PET-OMAD-S+D3(BJ) (machine-learned potential) gives KNa₂SbS₂Se₂ (Fmm2, no. 42) (remark: doubtful: the cell and its end members may not have kept one structure) an energy of mixing from Na3SbS2Se2 and K3SbS2Se2 in the Fmm2 structure of -12.54 meV/atom.